Computed values

Calculations on MgPtAl2 (Cmcm, #63) with r²SCAN yield a density of 6.63 g/cm3, an energy above the convex hull of competing phases of -8 meV atom⁻¹, an E_coh per atom of 4.42 eV atom⁻¹ and a density of states at the Fermi level of 0.32 per eV per atom.
Calculations on spinel CdIn2Se4 (Fd-3m) with r2SCAN+rVV10 yield a magnetization M of 0.00 μ_B/atom.
Calculations on the (001) surface of BiGaO3 (Pcca) (against: water) with band alignment in G0W0 (on r2SCAN's bands) yield a G₀W₀ ionisation potential (IP) of 7.57 eV, a G0W0 electron affinity of 4.10 eV, a G₀W₀ band-edge margin for HER at pH 7 of -0.07 eV, a hole driving force for water oxidation (G0W0, pH 7) of 2.32 eV and a G0W0 limiting driving force for water splitting at pH 7 of -0.07 eV.
Calculations on tetragonal SrWO4 with HSE06 yield a HSE06 minimum same-k energy spacing from the lowest conduction band to the next near the conduction band minimum (up to 5 eV) of 0.00 eV.
With r²SCAN, we obtain for Rb2Se2O5 (P1, #1) a mean atomic volume of 21.3 Å^3/atom.
With r2SCAN+rVV10, we obtain for TaNiTe5 (Cmcm) a density of 7.80 g/cm3, an energy above the convex hull of competing phases of -21 meV atom⁻¹, an E_coh per atom of 4.01 eV atom⁻¹ and a density of states at the Fermi level of 0.27 per eV per atom.
With r2SCAN+rVV10, we obtain for Sc3MgAl (Cmcm) a site magnetic moment (max.) of 0.39 Bohr magnetons, a magnetic polarization J of 0.11 T, an absolute value of the spin polarization at E_F of 1 % and an energy of the lowest non-ferromagnetic order relative to the ferromagnetic state of 11 meV per magnetic atom.
With r2SCAN+rVV10, we obtain for LiCdBO3 (P-1) a K_0 of 92 GPa.
With r²SCAN, we obtain for Mn3Ni12As (Im-3m, #229) a mean atomic volume of 11.2 Å^3/atom.
Calculations on the (11-22) face of YMg2 Laves phase with r²SCAN yield a surface energy γ of 0.98 J/m2.
Calculations on Ba4BiInO8 (Cmmm, #65) with PBEsol yield a magnetization M of 0.00 μ_B/atom.
Calculations on tetragonal LaBiOS2 with the study of doping limits (r2SCAN+rVV10, against HSE06's band edges) yield an E_C − E_F at the n-type doping limit of -0.46 eV and a p-type Fermi-level pinning energy above the valence-band maximum of 0.69 eV.
With r²SCAN, we obtain for Y3Ir (Pnma) a density of 7.01 g/cm3, an energy above the convex hull of competing phases of 2 meV atom⁻¹, an E_coh per atom of 5.47 eV atom⁻¹ and a density of states at the Fermi level of 0.98 per eV per atom.
Calculations on Y3ZnGa2 (Cmcm, #63) with r²SCAN yield a magnetization M of 0.15 μ_B/atom.
Calculations on the (0001) face of Bi2InSe4 (R-3m, #166) with r2SCAN+rVV10 yield a surface energy γ of 0.16 J/m2.
With HSE06, as a correction to r2SCAN+rVV10, we obtain for the (110) surface of Zn3Ta2O8 (C2/c) a HSE06 ionisation potential (IP) of 8.50 eV and an electron affinity χ calculated with HSE06 of 2.99 eV.